{"compound": "GaRhCl₆", "space_group": "C2", "method": "r²SCAN+rVV10", "effective mass of electrons in the layer plane [mₑ]": 5.5, "density of states effective mass for electrons [mₑ]": 9.5, "CB effective density of states at 300 K [per cm³]": 7.4e+20, "energy difference between the first and second conduction bands [eV]": 0.06, "effective mass (holes) [mₑ]": 3.0, "hole effective mass parallel to the layers [mₑ]": 3.0}
{"compound": "CrIrI₆", "space_group": "C2", "method": "r²SCAN+U+rVV10", "effective mass of electrons in the layer plane [mₑ]": 3.5, "density of states effective mass for electrons [mₑ]": 4.3, "CB effective density of states at 300 K [per cm³]": 2.3e+20, "CB1–CB2 separation within the CBM spin channel [eV]": 0.03, "energy separation to the opposite-spin conduction band minimum [eV]": 0.71, "effective mass (holes) [mₑ]": 2.2}
{"compound": "BiCrI₆", "space_group": "C2", "method": "r²SCAN+U+rVV10", "effective mass of electrons in the layer plane [mₑ]": 2.8, "density of states effective mass for electrons [mₑ]": 1.5, "CB effective density of states at 300 K [per cm³]": 4.7e+19, "CB1–CB2 separation within the CBM spin channel [eV]": 0.15, "energy separation to the opposite-spin conduction band minimum [eV]": 1.71, "effective mass (holes) [mₑ]": 1.6}
{"compound": "Pr(HPO₃)(H₂PO₂)·2H₂O", "space_group": "P2₁2₁2₁", "method": "r²SCAN+rVV10", "effective mass of electrons in the layer plane [mₑ]": 1.3, "density of states effective mass for electrons [mₑ]": 3.5, "CB effective density of states at 300 K [per cm³]": 1.6e+20, "energy difference between the first and second conduction bands [eV]": 0.00, "effective mass (holes) [mₑ]": 3.1, "hole effective mass parallel to the layers [mₑ]": 2.1}
{"compound": "Bi₂AlSe₂BrCl₄", "space_group": "P1̄", "method": "r²SCAN+rVV10", "effective mass of electrons in the layer plane [mₑ]": 0.19, "density of states effective mass for electrons [mₑ]": 0.55, "CB effective density of states at 300 K [per cm³]": 1e+19, "energy difference between the first and second conduction bands [eV]": 0.81, "effective mass (holes) [mₑ]": 0.97, "hole effective mass parallel to the layers [mₑ]": 0.65}
{"compound": "Zn(C₂NF₃)₂(AsF₆)₂", "space_group": "P2₁/c", "method": "r²SCAN+rVV10", "effective mass of electrons in the layer plane [mₑ]": 1.4, "density of states effective mass for electrons [mₑ]": 2.9, "CB effective density of states at 300 K [per cm³]": 1.3e+20, "energy difference between the first and second conduction bands [eV]": 0.09, "effective mass (holes) [mₑ]": 20, "hole effective mass parallel to the layers [mₑ]": 14}
{"compound": "ZrTiBr4", "space_group": "Cm", "method": "r²SCAN+U+rVV10", "effective mass of electrons in the layer plane [mₑ]": 3.8, "density of states effective mass for electrons [mₑ]": 9.1, "CB effective density of states at 300 K [per cm³]": 6.9e+20, "CB1–CB2 separation within the CBM spin channel [eV]": 0.02, "effective mass (holes) [mₑ]": 1.3, "hole effective mass parallel to the layers [mₑ]": 0.91}
{"compound": "ThSe₂Br₂", "space_group": "C2/m", "method": "r²SCAN+rVV10", "effective mass of electrons in the layer plane [mₑ]": 0.63, "density of states effective mass for electrons [mₑ]": 1.9, "CB effective density of states at 300 K [per cm³]": 6.6e+19, "energy difference between the first and second conduction bands [eV]": 0.54, "effective mass (holes) [mₑ]": 2.1, "hole effective mass parallel to the layers [mₑ]": 3.6}
{"compound": "CuAu2F8", "space_group": "P-1", "method": "r²SCAN+rVV10", "effective mass of electrons in the layer plane [mₑ]": 2.6, "density of states effective mass for electrons [mₑ]": 3.6, "CB effective density of states at 300 K [per cm³]": 1.7e+20, "CB1–CB2 separation within the CBM spin channel [eV]": 0.62, "energy separation to the opposite-spin conduction band minimum [eV]": 0.62, "effective mass (holes) [mₑ]": 4.7}
{"compound": "NiMn₅Br₁₂", "space_group": "C2/m", "method": "r²SCAN+U+rVV10", "effective mass of electrons in the layer plane [mₑ]": 25, "density of states effective mass for electrons [mₑ]": 15, "CB effective density of states at 300 K [per cm³]": 1.4e+21, "CB1–CB2 separation within the CBM spin channel [eV]": 0.00, "energy separation to the opposite-spin conduction band minimum [eV]": 1.12, "effective mass (holes) [mₑ]": 2.3}
{"compound": "GeVTe₄", "space_group": "Cmc2₁", "method": "r²SCAN+rVV10", "effective mass of electrons in the layer plane [mₑ]": 1.1, "density of states effective mass for electrons [mₑ]": 1.9, "CB effective density of states at 300 K [per cm³]": 6.5e+19, "CB1–CB2 separation within the CBM spin channel [eV]": 0.05, "effective mass (holes) [mₑ]": 1.1, "hole effective mass parallel to the layers [mₑ]": 0.73}
{"compound": "C₆H₅O₇PSSn₂", "space_group": "P1̄", "method": "r²SCAN+rVV10", "effective mass of electrons in the layer plane [mₑ]": 2.5, "density of states effective mass for electrons [mₑ]": 5.2, "CB effective density of states at 300 K [per cm³]": 3e+20, "energy difference between the first and second conduction bands [eV]": 0.12, "effective mass (holes) [mₑ]": 4.0, "hole effective mass parallel to the layers [mₑ]": 3.4}
{"compound": "CaGeBr₄", "space_group": "C2", "method": "r²SCAN+rVV10", "effective mass of electrons in the layer plane [mₑ]": 0.45, "density of states effective mass for electrons [mₑ]": 0.75, "CB effective density of states at 300 K [per cm³]": 1.6e+19, "energy difference between the first and second conduction bands [eV]": 0.78, "effective mass (holes) [mₑ]": 1.3, "hole effective mass parallel to the layers [mₑ]": 1.1}
{"compound": "ScPSe₄", "space_group": "C2/m", "method": "r²SCAN+rVV10", "effective mass of electrons in the layer plane [mₑ]": 0.51, "density of states effective mass for electrons [mₑ]": 0.96, "CB effective density of states at 300 K [per cm³]": 2.4e+19, "energy difference between the first and second conduction bands [eV]": 0.13, "effective mass (holes) [mₑ]": 1.6, "hole effective mass parallel to the layers [mₑ]": 1.3}
{"compound": "BaAl2Cl8", "space_group": "P2/c", "method": "r²SCAN+rVV10", "effective mass of electrons in the layer plane [mₑ]": 0.51, "density of states effective mass for electrons [mₑ]": 0.57, "CB effective density of states at 300 K [per cm³]": 1.1e+19, "energy difference between the first and second conduction bands [eV]": 0.21, "effective mass (holes) [mₑ]": 4.6, "hole effective mass parallel to the layers [mₑ]": 3.3}
{"compound": "Na₂S·5H₂O", "space_group": "Cmcm", "method": "r²SCAN+rVV10", "effective mass of electrons in the layer plane [mₑ]": 0.41, "density of states effective mass for electrons [mₑ]": 0.43, "CB effective density of states at 300 K [per cm³]": 7e+18, "energy difference between the first and second conduction bands [eV]": 1.60, "effective mass (holes) [mₑ]": 5.5, "hole effective mass parallel to the layers [mₑ]": 3.9}